DFT results

PBEsol gives Nb6VPd(100) in I4/mmm (slab thickness = 11.4 Å) a work function of 4.44 eV.